First-principles data

(100) TaIr surface in #51, 13.7 Å film by BLYP -> WF 3.62 eV